4H-carborundum, Cu substituting for Si (CuSi), 4H polytype, charge +1, spin 1, on the hexagonal site of Si, about C1 symmetry, nucleus: C with 3 Si at 1.87 Å and 1 Cu at 2.02 Å, with the most spin, mean of 2 alike / HSE06 / ¹³C hyperfine tensor eigenvalue with the smallest absolute value 7.99 MHz / principal ¹³C hyperfine coupling constant of intermediate magnitude 11.7 MHz / principal ¹³C hyperfine coupling constant of largest magnitude 67.1 MHz / core contribution to A<sub>iso</sub>(¹³C) -23.2 MHz
cubic C (carbon) in Fd-3m, #227, O-vacancy pair (OC–VC), charge -2, spin 1, about Cs symmetry, nucleus: C with 4 C at 1.54 to 1.55 Å, 4.42 Å from the atom with the most spin, mean of 2 alike / HSE06 / ¹³C hyperfine tensor eigenvalue with the smallest absolute value 11.9 MHz / principal ¹³C hyperfine coupling constant of intermediate magnitude 12.0 MHz / principal ¹³C hyperfine coupling constant of largest magnitude 17.0 MHz / core contribution to A<sub>iso</sub>(¹³C) -1.52 MHz